Calculated properties

Within rev-vdW-DF2, cyclo[CCHCH2CHCHCHCHCH]* on Al/Cu-terminated θ CuAl2 (101) is found to have a smallest bond length between C of the adsorbate and Al of the surface of 2.02 Å, a smallest bond length between C of the adsorbate and Cu of the surface of 2.15 Å and a longest C-C bond length in the adsorbate of 1.54 Å.

Within rev-vdW-DF2, CH3C(CH2)NCHCHN adsorbate on NiAl(100), Al-terminated is found to have a smallest bond length between C of the adsorbate and Al of the surface of 2.02 Å, a smallest bond length between N of the adsorbate and Al of the surface of 1.86 Å, a longest C-C bond length in the adsorbate of 1.53 Å and a longest intra-adsorbate C-N bond length of 1.55 Å.

Ru(C6H6)(chd) adsorbed on Al-terminated RuAl(100) precovered with 1.9 CH3CH(CH2)CH3 per nm² (1.61 nm² cell, chd: 1,3-cyclohexadiene) was studied in rev-vdW-DF2, where its smallest bond length between C of the adsorbate and Al of the surface equals 2.12 Å, its longest intra-adsorbate Ru-C bond length equals 2.30 Å and its longest C-C bond length in the adsorbate equals 1.57 Å.

Al-terminated D0₂₃-ZrAl3(110) with adsorbed Al(CH3CH(CH2)CH3)3Cl was studied in rev-vdW-DF2, where its smallest bond length between C of the adsorbate and Al of the surface equals 2.54 Å, its smallest bond length between Cl of the adsorbate and Al of the surface equals 2.34 Å, its longest intra-adsorbate Al-C bond length equals 2.06 Å, its longest C-C bond length in the adsorbate equals 1.55 Å and its d_Al–Cl of the adsorbed species equals 2.38 Å.

CO2 adsorbate on the clean (111) surface of aluminum (undissociated, 0.91 molecules/nm²) was studied in r2SCAN+rVV10 (remark: at best metastable, as a reacted form is lower in r2SCAN+rVV10), where its shortest C_ads–Al_surf bond distance equals 2.06 Å, its shortest O_ads–Al_surf bond distance equals 1.85 Å and its maximum adsorption-induced C–O bond length change equals 0.141 Å.